r2SCAN, for the best-conducting or the mean polarisation gives Sb5Te4 in P-3m1 (remark: above a zero of ε1 at 0.97 eV that is too damped to count) an energy of the lowest-lying plasmon mode for the most conducting or the mean polarization of 16.74 eV.